Calculated properties

According to r2SCAN+SOC, B1 ZrN has an average DOS within approximately ±0.4 eV of the Fermi level of 0.308 states/eV per atom.

At the r2SCAN+rVV10 level, a neutral O vacancy (V$_{O}$) (site 4 of 5) in NaBaScSi$_{2}$O$_{7}$ (P2$_{1}$/m, No. 11) (24-atom cell, from the pure elements) shows a formation energy of 6.31 eV.

According to HSE12s, CaPtCuGa$_{2}$ (I-4m2, No. 119) has an average DOS within approximately ±0.4 eV of the Fermi level of 0.391 states/eV per atom.

At the optB88-vdW level, a neutral Au vacancy (V$_{Au}$) (6-fold site) in SrPdAu$_{4}$ (P-6m2, No. 187) (36-atom cell) (remark: doubtful) shows an average DOS within approximately ±0.4 eV of the Fermi level of 0.255 states/eV per atom.

At the r2SCAN+SOC level, the (001) face of Ba$_{3}$Cu$_{2}$Si$_{4}$ (C2/m, No. 12) (8.7 Å film) shows an average DOS within approximately ±0.2 eV of the Fermi level of 0.700 states/eV per atom.

At the PBEsol level, the (11-20) face of Al$_{2}$B$_{3}$P$_{4}$As (R3m, No. 160) (3.5 Å film) shows an E$_{vac}$ − E$_{CBM}$ of 4.55 eV.

According to PBEsol, CaNi2SiAs (I4mm) has an average DOS within approximately ±0.2 eV of the Fermi level of 0.624 states/eV per atom, a G$_{VRH}$ of 56.95 GPa, an E$_{VRH}$ of 146.0 GPa, a single-crystal elastic constant C11 of 202.8 GPa, a single-crystal elastic constant C12 of 47.05 GPa and a single-crystal elastic constant C13 of 79.58 GPa.

According to r2SCAN+D3(BJ), Cd substituting for Zn (site 1 of 2) in Sn3ZnO4 (Amm2) (1 in 4) has a ΔE$_{sub}$ of 0.31 eV.